DFT results

CdHg4Zn3S8 [P3m1], Mg substituting for Zn (site 3 of 3), 1 in 9 / HSE06 hybrid DFT (remark: doubtful: it includes the strain energy of another functional's geometry) / energy of substitution -1.4 eV
Y₂Hf₃Zn₂ [No. 160], substitutional Cd on the Zn site (CdZn) (next to 4 Hf, 4 Y and 3 Zn), substituted fraction x = 1/8 / r2SCAN meta-GGA / energy of substitution 0.3 eV